Computed values

* PbO$_{2}$ (C2/m): N12 heat of formation -0.78 eV atom⁻¹; vs expt.: PbO2 (rutile, P42/mnm): formation enthalpy -277 kJ/mol (298 K)
* Ag4CaAs2 (R-3m): PET-OMat-S (machine-learned potential) heat of formation -0.30 eV atom⁻¹
* NbIrPb (F$\bar{4}$3m): DFT-LDA heat of formation -0.16 eV atom⁻¹
* cubic antiperovskite Rb$_{3}$AuO: GGA-PBEsol heat of formation -0.63 eV atom⁻¹
* BaPbTe2 (R-3m): r²SCAN heat of formation -1.29 eV atom⁻¹
* NaAuZn$_{2}$Sn (I4mm): HSE heat of formation -0.13 eV atom⁻¹
* Pt$_{5}$SiP (P4/mmm): DFT-LDA heat of formation -0.36 eV atom⁻¹
* InGe$_{2}$Sb (I$\bar{4}$2d): SevenNet-l3i5 (machine-learned potential) heat of formation 0.14 eV atom⁻¹
* NaLiCu2S2 (Imm2): optB88-vdW heat of formation -0.78 eV atom⁻¹
* NaTlCdTe2 (C2/m): PET-OMAD-S (machine-learned potential) heat of formation -0.49 eV atom⁻¹
* Cs$_{2}$Sb$_{2}$OTe$_{3}$ (P1): r²SCAN heat of formation -0.84 eV atom⁻¹
* PbSn$_{4}$S$_{5}$ (R$\bar{3}$m): LAK (remark: doubtful: it includes the strain energy of another functional's geometry) heat of formation -0.42 eV atom⁻¹
* YAgS$_{2}$ (Pmm2): SevenNet-l3i5 (machine-learned potential) heat of formation -1.23 eV atom⁻¹
* In$_{5}$Al$_{2}$As$_{4}$P$_{3}$ (R3m): r²SCAN heat of formation -0.44 eV atom⁻¹
* TaNbWMo$_{3}$ (Pm): PET-OMat-S (machine-learned potential) heat of formation -0.12 eV atom⁻¹
* WTi$_{4}$C$_{5}$ (P$\bar{6}$m2): HSE (remark: doubtful: it includes the strain energy of another functional's geometry) heat of formation -0.23 eV atom⁻¹
* BaAgIn$_{6}$ (P4/mmm): vdW-DF3-opt2 heat of formation -0.26 eV atom⁻¹
* CaCd$_{3}$Zn (I4mm): LAK (remark: doubtful: it includes the strain energy of another functional's geometry) heat of formation -0.13 eV atom⁻¹
* TiZrS$_{3}$Se (Cm): rVV10 heat of formation -1.47 eV atom⁻¹
* Ba$_{2}$SrSeO$_{6}$ (Fm$\bar{3}$m): optB88-vdW heat of formation -2.34 eV atom⁻¹
* Ni2CuIn (Fm-3m): RPA@r²SCAN heat of formation -0.09 eV atom⁻¹
* Mn$_{2}$Co$_{3}$Ga (Cmmm): r²SCAN heat of formation -0.19 eV atom⁻¹
* TaTiW$_{6}$ (Cmmm): DFT-LDA (remark: doubtful: it includes the strain energy of another functional's geometry) heat of formation -0.07 eV atom⁻¹
* TiIrCoAl (F-43m): WC heat of formation -0.81 eV atom⁻¹
* Sn$_{4}$S$_{7}$O (P1): r²SCAN heat of formation -0.52 eV atom⁻¹
* Mo$_{2}$S$_{3}$Te (Pm): HSE06+D3(BJ) heat of formation -0.87 eV atom⁻¹
* LiAg$_{3}$ (Pm$\bar{3}$m): PET-MAD-S 1.6 (machine-learned potential) heat of formation -0.11 eV atom⁻¹
* HfPd$_{2}$In (Fm$\bar{3}$m): LAK heat of formation -0.62 eV atom⁻¹
* Ba2HfTiRh2Sb4 (C222): HSE heat of formation -0.85 eV atom⁻¹
* Zr$_{4}$S$_{5}$Se$_{3}$ (Pm): r²SCAN+D3(BJ) heat of formation -1.77 eV atom⁻¹
* L11 PdAg (R-3m): MACE-MPA-0 (machine-learned potential) heat of formation -0.05 eV atom⁻¹
* TiNbCAs (P6$_{3}$mc): HSE heat of formation -0.97 eV atom⁻¹